When the aluminum–carbon pair, where aluminum replaces silicon and carbon is displaced from the center of a vacant nickel site, in nickel silicide (NiSi) (Pnma, no. 62) (MnP-type structure, 96-site supercell, pair separation 2.02 Å, ideal site separation 2.26 Å, 1 shared host neighbour(s), C coordinated by 3 Si and 1 Ni) is calculated with r²SCAN, the change in the relaxation volume on pairing is -0.1 Å³, the largest displacement of a host atom is 0.22 Å, the Bader charge of Al is 1.94 e, the shortest Al-Ni distance is 2.38 Å, the displacement of Al off the lattice site is 0.52 Å and the Bader charge of C is -2.56 e. When the O-S pair (interstitial O and S on Ru's site) in Ru (P63/mmc) (96-site supercell, 2.07 Å apart, sharing no host neighbours, O beside 3 Ru) is calculated with r²SCAN, the change in the relaxation volume on pairing is -1.8 Å³, the largest displacement of a host atom is 0.18 Å, the Bader charge of O is -0.90 e, the shortest O-Ru distance is 1.90 Å, the Bader charge of S is -0.31 e and the shortest S-Ru distance is 2.18 Å. We ran r²SCAN on interstitial B paired with Al substituting for Mo in Mo (Im-3m, no. 229) (supercell of 108 sites, pair distance 3.51 Å, 2 shared host neighbours, B with 6 neighbouring Mo) and found that its change in the relaxation volume on pairing is 0.0 Å³, its largest displacement of a host atom is 0.42 Å, its Bader charge of Al is 1.03 e, its shortest Al-Mo distance is 2.76 Å, its displacement of Al off the lattice site is 0.01 Å and its Bader charge of B is -1.00 e. We ran r²SCAN on the Mn-C pair (Mn on Co's site and interstitial C) in Co (Fm-3m) (108-site supercell, 3.96 Å apart, sharing 1 host neighbour, C beside 6 Co, antiparallel moments) and found that its change in the relaxation volume on pairing is 0.2 Å³, its largest displacement of a host atom is 0.12 Å, its Bader charge of Mn is 0.49 e, its shortest Mn-Co distance is 2.46 Å, its displacement of Mn off the lattice site is 0.01 Å and its Bader charge of C is -0.96 e. When the substitutional Co-F pair (both on Cu sites) in Cu (Fm-3m, no. 225) (supercell of 108 sites, pair distance 2.12 Å, ideal sites 2.53 Å apart, 2 shared host neighbours) is calculated with r²SCAN, the change in the relaxation volume on pairing is 0.6 Å³, the largest displacement of a host atom is 0.09 Å, the Bader charge of Co is 0.32 e, the shortest Co-Cu distance is 2.51 Å, the displacement of Co off the lattice site is 0.03 Å and the Bader charge of F is -0.76 e. We ran r²SCAN on the titanium–oxygen pair, where titanium replaces aluminum and oxygen is displaced from the center of a vacant nickel site, in intermetallic NiAl (Pm-3m, no. 221) (CsCl-type, supercell with 108 lattice sites, 3.24 Å apart after relaxation, sites 2.48 Å apart in the perfect lattice, no host neighbours in common, O next to 4 Al and 1 Ni atoms) and found that its change in the relaxation volume on pairing is -0.2 Å³, its largest displacement of a host atom is 0.28 Å, its Bader charge of Ti is 1.37 e, its shortest Ti-Ni distance is 2.47 Å, its displacement of Ti off the lattice site is 0.06 Å and its Bader charge of O is -1.71 e. We ran r²SCAN on interstitial H paired with Ti substituting for Ir in Ir (Fm-3m, no. 225) (supercell of 108 sites, pair distance 4.30 Å, 1 shared host neighbour, H with 6 neighbouring Ir) and found that its change in the relaxation volume on pairing is 0.0 Å³, its largest displacement of a host atom is 0.06 Å, its Bader charge of Ti is 1.58 e, its shortest Ti-Ir distance is 2.68 Å, its displacement of Ti off the lattice site is 0.00 Å and its Bader charge of H is 0.00 e. When the N_i-O_i defect pair in intermetallic RuAl (Pm-3m, no. 221) (CsCl type structure, 108-site supercell, 4.22 Å apart, sharing 1 host neighbour, N beside 2 Al and 4 Ru, O beside 2 Al and 3 Ru) is calculated with r²SCAN, the change in the relaxation volume on pairing is 0.2 Å³, the largest displacement of a host atom is 0.33 Å, the Bader charge of N is -1.70 e, the shortest N-Al distance is 1.82 Å, the Bader charge of O is -1.43 e and the shortest O-Al distance is 1.81 Å.